hydroxylated monoclinic ZrO2(-111) with 4.5 bridging OH nm⁻², reaction O-H* + HfCp(OMe)3 → O-Hf(OMe)3* + CpH (HfCp(OMe)3 = (cyclopentadienyl)trimethoxohafnium), 1.33 nm² slab cell, gas phase at 10 Pa | transition-state theory on ωB97M-V//r2SCAN+rVV10 (remark: r2SCAN+rVV10 missed its lab check on sticking probabilities) | log10 of the backward rate constant (s⁻¹) at 250 °C: 4.3 | log10 of the reaction probability per impingement at T = 250 °C: 0.0
unsupported (011) nanosheet comprising 8 cationic layers of orthorhombic Pca21-Hf0.5Zr0.5O2, 3 F⁻ added at the positive polar surface and 3 F replacing O at the negative one per 75 Å², 1×2 in-plane supercell, polar c axis, Hf planes alternating with Zr planes | PBEsol on r2SCAN+rVV10 geometries (remark: not checked against measurements; includes the effect of the field from its faces' net charge) | excess energy normalised to surface area, averaged over both sides, taking the crystal and free HF and H2O at 0 K as zero: 0.678 J m-2 | energy above the monoclinic bulk (space group P21/c), with HF and H2O referenced to the free molecules at 0 K: 253.6 meV per cation
Y2O3(111) (bixbyite phase, hydroxylated, 3.1 μ-OH/nm²) + 4.1 adsorbed HF/nm², removal of one surface atom as YF3(g), surface unit cell of 1.94 nm² | RPBE//r2SCAN+rVV10 (remark: not checked against measurements; an upper bound) | energy of removal at the most favourable site found, using surface ligands where any are needed: 3.51 eV
Ir-Al compound IrAl in Pm-3m, niobium on an aluminum site at an antiphase domain boundary lying on (110), shift vector 1/2[1-11], laterally offset from the ideal fault structure | RPBE on r2SCAN geometries (remark: not checked against measurements; the reference site may not be converged) | E_seg at the site nearest the fault plane, negative for binding: -1.040 eV
Ru in Fm-3m, slip by 1/6[11-2] on (111), under 3% compressive strain along the plane's normal, counting the work against that constant stress | LDA on r2SCAN geometries (remark: not checked against measurements) | unstable stacking fault energy γ_usf with relaxation only normal to the slip plane: 694 mJ/m² | γ-surface energy at the full slip vector, atoms relaxed only perpendicular to the slip plane: -812 mJ/m²
the asymmetric 35.4° grain boundary (1 -4 1)/(-11 -4 5) (Σ27) in fluorite AuAl2 | r²SCAN (remark: not checked against measurements) | grain boundary formation energy: 1.07 J m-2
interstitial O atom in a TiN(111)/amorphous HfO2/TiN(111) structure with 5.2 O/nm² added, in the electrode, 2.5 Å from interface 1, 8.6×10¹³ cm⁻² | LAK (remark: one site in one model; only metastable here; includes a wider rearrangement of the stack; not checked against measurements) | E^f at EF of the metal electrode, vs. O2 molecules: 1.39 eV
(-111)-oriented β-ZrF4 surface, reaction Zr* + 4 F* + Al(CH3)3(g) → Zr vacancy + ZrF3(CH3)(g) + AlF(CH3)2(g) at a top Zr atom (originally bonded to 6 F), surface unit cell of 1.80 nm² | HSE06-D3(BJ)//r2SCAN+rVV10 (remark: r2SCAN+rVV10 missed its lab check on which materials etch) | overall reaction energy per removed atom: 2.64 eV
H2O2 on NH2/H-terminated Si(100)-(2×1), one of each per dimer, with the NH2 groups all on one side of the dimer row, coverage 0.85 per nm², reacted: split into OH2 (unbound) and O (on Si), 1 O-O and 1 O-H bonds opened and 1 O-H bond formed | RPBE-D3//r2SCAN+rVV10 (remark: not checked against measurements; other products may be lower) | adsorption energy with surface reaction, referenced to the gas-phase molecule (exothermic negative): -5.44 eV
low-density amorphous InGaZnO4 (5.24 g/cm³), O atom (neighbours Zn at 1.84 Å (which has 4 O), In at 2.09 Å (5 O), In at 2.14 Å (5 O); 2.79 Å from the defect) at an O vacancy (charge +2; the missing O was bonded to 1 Ga and 3 Zn; nearest metals Zn at 1.8 Å, Ga at 2.0 Å, Zn at 2.8 Å, Zn at 2.8 Å and In at 3.5 Å), broadening width 1 eV, energies corrected to reproduce the experimental peak in ZnO | LAK with a full core hole on r2SCAN geometries (remark: such values missed their lab check; a learned potential made the glass; includes a lasting rearrangement of the glass) | O K-edge absorption threshold (taken at a cross-section of 0.25 Mb): 531.38 eV | O K-edge XAS centroid (528–548 eV): 538.59 eV | position of the 1st of 3 absorption peaks at the O K edge: 532.8 eV | O K-edge absorption peak energy (2nd of 3 peaks): 537.6 eV | position of the 3rd of 3 oxygen K-edge X-ray absorption peaks: 544.4 eV
amorphous In-Ga-Zn oxide (In:Ga:Zn = 2:1:3), O atom (bonded to 1 In and 3 Zn at 1.92 to 2.11 Å), defect-free, quenched sample 2 | r²SCAN (remark: such values missed their lab check; a learned potential made the glass) | C_Q(¹⁷O): 2.22 MHz | electric field gradient asymmetry parameter: 0.32
an extra Ga atom in organosilicate glass (SiCOH) with two methyl groups to three Si, charge +1, mean over cells | r²SCAN (remark: the glass is a bond-switching model) | Bader charge of Ga at the migration saddle point: 0.84 e | M_tot (migration transition state): 0 Bohr magnetons | nearest-neighbor distance of Ga at the transition state of migration: 2.41 Å | transition-state strain energy of the glass matrix for migration: 0.61 eV
amorphous SiO2 with one OH group to six Si (modelled as Si36O75H6), reaction Si-OH + H2 → Si-H + H2O of one molecule with one Si-OH bond, at one 1.6 Å bond picked for a low product, with the attacked Si bonded to 4 O, and the leaving O to 1 H and 1 Si at an angle of 118° to the bond | PBE0-D3(BJ) on r2SCAN+rVV10 geometries (remark: the glass is a bond-switching model) | calculated Γ-point band gap of the cell before the molecule is introduced: 8.08 eV | calculated Γ-point electronic gap of the cell in the initial state (molecule in place, not yet reacted): 8.13 eV | calculated zone-center band gap of the reacted supercell: 8.18 eV
gas-phase dissociation InCl2(OPh) → InCl(OPh) + Cl | ωB97M-V//ωB97X-D3(BJ) (remark: not checked against measurements) | BDE(0 K): 3.69 eV
electron-impact dissociative attachment of RhO3 gas forming RhO2 and O⁻ | ωB97M-V//ωB97X-D3(BJ) (remark: not checked against measurements; the double hybrid and the other functionals disagree; spin-contaminated) | minimum energy thermochemically required for the reaction at 0 K: 1.38 eV
MgO (magnesium oxide) in Fm-3m, PKA on the O sublattice, [-0.24 -0.73 1] knock-on in a 184-atom cell at 0 K, 6-fold coordinated by Mg, launched 37° from the vector to a bonded neighbour, initial line of flight passing 0.7 Å from the O atom 2.9 Å ahead | r2SCAN molecular dynamics (remark: not checked against measurements) | E_stored (relaxed defects, E_PKA = 24.8 eV): 9.94 eV
C dangling bond back-bonded to three Si atoms near the SiO2/4H-SiC(1-100) interface, 0.4 Å on the 4H-SiC side of interface 1 | TASK (remark: one site in one model; one charge is only metastable; the same calculation in HSE06 failed its lab check) | Et − Ev (+1/0), 4H-SiC: -0.56 eV
polar orthorhombic (Pca21) HfO2 with La on 6.25% of the cation sites and compensating vacancies on 1.56% of the O sites, (001) film at +2% biaxial strain, one quasi-random Hf30La2O63 cell, single domain, axis 1 the long one and 3 along the polarization as counted from fluorite | LDA (remark: not checked against measurements) | C44: 86 GPa | C55: 72 GPa | C66: 104 GPa
aqueous [WO2F3(H2O)]⁻, octahedral, singlet | B3LYP-D4/C-PCM with 12 explicit outer waters | mean W–F bond distance: 1.977 Å | average W–O(oxo) bond length: 1.735 Å | mean tungsten–oxygen distance for inner-sphere water ligands: 2.289 Å | hydrogen-bond number NHB (donor: solute, acceptor: outer waters): 2 | number of hydrogen bonds donated to the solute by outer-shell water molecules: 6
amorphous InGaZnO_x (In/Ga/Zn molar ratio 3/1/1), O atom (neighbours Ga at 1.91 Å (which has 4 O), In at 2.16 Å (5 O), In at 2.18 Å (6 O), In at 2.33 Å (6 O); 2.5 Å from the defect) at an O vacancy (charge 0; the missing O was bonded to 3 In and 1 Ga; nearest metals In at 2.1 Å, In at 2.1 Å, Ga at 2.2 Å, In at 2.4 Å and In at 2.6 Å), broadening width 1 eV, energies corrected to reproduce the experimental peak in ZnO | r2SCAN with half a core hole (remark: such values missed their lab check; a learned potential made the glass; it may ionize in a larger cell) | O K-edge absorption threshold (taken at a cross-section of 0.25 Mb): 531.52 eV | O K-edge XAS centroid (528–548 eV): 538.53 eV | position of the 1st of 4 absorption peaks at the O K edge: 534.2 eV | O K-edge absorption peak energy (2nd of 4 peaks): 538.4 eV | position of the 3rd of 4 oxygen K-edge X-ray absorption peaks: 540.2 eV | O K-edge XAS peak position (4th of 4 peaks): 546.0 eV
tetragonal BaTiO3 in P4mm, Co on Ti's site | HSE06 (remark: the perfect host is probably unstable at 0 K; this method missed its lab check on levels) | E_ZPL (electron capture, initial charge -1): 2.12 eV | Franck-Condon shift dFC for capture of an electron by a center of charge -1: 1.30 eV | average vibrational quantum for electron capture by a centre of charge -1: 72 meV | lower-bound estimate of the Huang–Rhys parameter S for electron trapping in charge state -1: 18.1 | classical electron capture barrier for charge state -1: 0.13 eV | luminescence band maximum for radiative capture of an electron by the defect with charge -1: 0.82 eV
wurtzite GaN in P63mc, P_N–F_i pair, charge 0, spin 1/2, about Cs symmetry, nucleus: Ga with 4 N at 1.96 to 2.01 Å and 1 F at 2.08 Å, 3.75 Å from the atom with the most spin, mean of 2 alike | r2SCAN on HSE06 geometries (remark: this charge is never the stable one) | ⁶⁹Ga quadrupole coupling constant: -5.04 MHz | Voronoi atomic spin population ρ: -0.001 electrons
gas-phase ion-pair formation e⁻ + Mo(iPrCp)2H2 → Mo(iPrCp)H2⁺ (rearranged) + iPrCp⁻ + e⁻ | PBE0-D3(BJ)//ωB97X-D3(BJ) (remark: not checked against measurements) | minimum energy thermochemically required for the reaction at 0 K: 9.57 eV
wurtzite ZnO in P63mc, S_O defect, direction-averaged, at a neutral defect density of 1e20 cm^-3 | PBEsol (partly with r2SCAN force constants) + T-matrix and Boltzmann transport (remark: the same calculation in r2SCAN missed its lab check) | κL reduction at 300 K: 18 % | excess thermal resistivity at 300 K: 4.9 m K/kW